- tetragonal AlPdAu6 [I4/mmm, no. 139]: LDA electronic density of states near the Fermi level (within about 0.2 eV) 0.305 states/eV per atom